| Crystal | Symmetry | Functional | Result |
|---|---|---|---|
| ScTaSi₂O₈ | I-4m2 | DFT-r2SCAN | ε∞ 4.05; ionic contribution to the dielectric constant 9.11; refractive index n 2.01; birefringence Δn 0.061; sub-gap reflectivity R 0.113; optical polarizability 14.9 Å³ per formula unit |
| LaPO4 | P6222 | DFT-r2SCAN | cV(298 K) 0.436 kJ/(kg K) |